Simulation summary

r2SCAN+U run on monoclinic PaCo3Na4O8 (space group C2/m, #12) finished: electron effective mass along b = 7.3 m₀, m_e* (6° from [100]) = 32 m₀
r2SCAN+rVV10 run on tetragonal AlIn2Sb3 (space group I-4m2, #119) finished: minimum aluminum–antimony bond distance d_min = 2.69 Å, minimum indium–antimony bond distance d_min = 2.81 Å